With r²SCAN, we obtain for an O atom (neighbours Ga at 1.82 Å (which has 3 O), Zn at 1.93 Å (5 O), Ga at 2.00 Å (5 O); 3.63 Å from the defect) at an O vacancy holding one H (charge 0; as H on metal; the missing O was bonded to 3 Ga; nearest metals Ga at 1.8 Å, Ga at 1.9 Å, Ga at 2.5 Å, Ga at 3.0 Å and Zn at 3.0 Å) in amorphous Ga-Zn oxide (Ga:Zn = 5:1) (remark: a learned potential made the glass; this form is never the stable one in HSE06) a N$_s$↑ − N$_s$↓ in the atom's PAW sphere of 0.004 electrons and an atomic p spin population (PAW sphere) of 0.054 electrons.

Calculations on a Zn atom (neighbours O at 1.93, 1.93 and 2.08 Å; nearest metal Zn at 2.47 Å; 2.16 Å from the defect) with the most spin in its sphere at an O vacancy holding one H (charge 0; as H on metal; the missing O was bonded to 1 In and 3 Zn; nearest metals Zn at 1.7 Å, Zn at 2.0 Å, Zn at 2.2 Å, In at 2.7 Å and Zn at 3.2 Å) in amorphous ternary oxide containing indium and zinc in a mole ratio of 1 to 5 with LAK on r²SCAN geometries (remark: a learned potential made the glass) yield a N$_s$↑ − N$_s$↓ in the atom's PAW sphere of 0.077 electrons, an atomic p spin population (PAW sphere) of 0.081 electrons and an on-site d spin population (PAW sphere) of -0.009 electrons.

Calculations on a Ga atom (neighbours O at 1.84, 1.89, 1.91 and 1.94 Å; nearest metal Zn at 2.98 Å; 4.87 Å from the defect) at an O vacancy (charge +1; the missing O was bonded to 2 Ga and 1 Zn; nearest metals Ga at 1.9 Å, Zn at 2.5 Å, Zn at 2.9 Å, Ga at 3.2 Å and Ga at 3.5 Å) in amorphous Ga-Zn oxide (Ga:Zn = 2:1) with HSE06 on r²SCAN geometries (remark: a learned potential made the glass; this form is never the stable one in HSE06) yield a N$_s$↑ − N$_s$↓ in the atom's PAW sphere of 0.003 electrons, an atomic p spin population (PAW sphere) of 0.003 electrons and an on-site d spin population (PAW sphere) of 0.001 electrons.

Calculations on an In atom (neighbours O at 2.03, 2.06, 2.07 and 2.08 Å; nearest metal In at 3.36 Å; 5.95 Å from the defect) at an O vacancy holding one H (charge 0; as H on metal; the missing O was bonded to 2 Ga and 1 Zn; nearest metals Ga at 1.8 Å, Ga at 1.8 Å, In at 3.0 Å, Zn at 3.1 Å and Zn at 4.0 Å) in low-density amorphous InGaZnO$_4$ (5.24 g/cm³) with r²SCAN (remark: a learned potential made the glass; this form is never the stable one in HSE06) yield a N$_s$↑ − N$_s$↓ in the atom's PAW sphere of 0.002 electrons, an atomic p spin population (PAW sphere) of 0.001 electrons and an on-site d spin population (PAW sphere) of 0.000 electrons.